Crystal	Symmetry	Theory	Shear modulus [GPa]	Young's modulus [GPa]
Sr7Ru3O13	Pbam	r2SCAN	64	167